HI(ads) on Si-terminated t-MoSi2(112) (I precoverage = 6.5 nm⁻²), 1.24 nm² cell
functional: r2SCAN+rVV10//rev-vdW-DF2
remark: the same calculation in rev-vdW-DF2 missed its lab check on clean surfaces; the surface itself rearranges; an adsorbed state may be short-lived; the layer has a lower arrangement that the search missed
E_ads − E_ads(clean surface), positive if weaker: 0.03 eV

CH3O adsorbed on Ir(211) precovered with 1.6 acac per nm², 1.82 nm² cell, acac: acetylacetonate
functional: rev-vdW-DF2
remark: this method missed its lab check on clean surfaces; the layer has a lower arrangement that the search missed; the search may have missed a lower arrangement of the layer; the clean surface's cell may differ in width
E_ads − E_ads(clean surface), positive if weaker: 0.08 eV

RuCp2 adsorbed on Ru(10-15) precovered with 8.9 CO per nm², 1.69 nm² cell
functional: r2SCAN+rVV10//rev-vdW-DF2
remark: the same calculation in rev-vdW-DF2 missed its lab check on clean surfaces; an adsorbate's ring lies on the surface, and has nearly left its metal; an adsorbed state may be short-lived
E_ads − E_ads(clean surface), positive if weaker: 1.45 eV

SiH2CH3 adsorbed on Si-terminated tetragonal WSi2(112) precovered with 16.9 F per nm², 1.24 nm² cell
functional: RPBE//rev-vdW-DF2
remark: the same calculation in rev-vdW-DF2 missed its lab check on clean surfaces; the surface itself rearranges; the layer rearranges into a lower form than its reference; an adsorbed state may be short-lived; the layer has a lower arrangement that the search missed; may include a further rebuilding of the surface
E_ads − E_ads(clean surface), positive if weaker: 1.74 eV

HI on Mo(110) in the presence of preadsorbed Cp (2.3 × 10¹⁴ cm⁻²), 1.75 nm² cell
functional: RPBE//rev-vdW-DF2
remark: the same calculation in rev-vdW-DF2 missed its lab check on clean surfaces; an adsorbed state may be short-lived; the clean surface's cell may differ in width
E_ads − E_ads(clean surface), positive if weaker: 0.32 eV

Al(CH3)3 adsorbed on Al-terminated RuAl(100) precovered with 2.5 Me-amd per nm², 1.61 nm² cell, Me-amd: N,N'-dimethylacetamidinate
functional: optB88-vdW//rev-vdW-DF2
remark: the same calculation in rev-vdW-DF2 missed its lab check on clean surfaces; the clean surface's cell may differ in width
E_ads − E_ads(clean surface), positive if weaker: 0.39 eV

SiHCl3 adsorbed on Ni-terminated δ-Ni2Si(100) (axes b < a < c) precovered with 22.9 Ni per nm², 1.05 nm² cell
functional: optB88-vdW//rev-vdW-DF2
remark: the same calculation in rev-vdW-DF2 missed its lab check on clean surfaces; an adsorbed state may be short-lived; it may split as it lands; it binds differently on the clean surface
E_ads − E_ads(clean surface), positive if weaker: 0.48 eV